First-principles data

PET-OMat-S (machine-learned potential) run on W₂NiAl₃ (No. 166) finished: average volume per atom = 14 Å3/atom
r²SCAN+D3(BJ)-ATM run on Ag₂HgSiS₃Te (No. 8) finished: average volume per atom = 24 Å3/atom
r²SCAN+D3(BJ) run on H₃SBr (No. 160), uniaxially strained by -3% along [11̄00] (remark: doubtful: it relaxed to a cell whose proportions differ from the given one's by over 8%) finished: average volume per atom = 15 Å3/atom
r2SCAN run on MgHgCdS₃ (No. 44) finished: average volume per atom = 25 Å3/atom